DFT results

We ran WC on triclinic Li$_3$Ga$_2$AlS$_3$O$_3$ (P1) (remark: doubtful: the cell and its end members may not have kept one structure) and found that its ΔE$_{mix}$ vs. C2/m Li$_3$Ga$_2$AlO$_6$ and C2/m Li$_3$Ga$_2$AlS$_6$ is 99.67 meV atom⁻¹.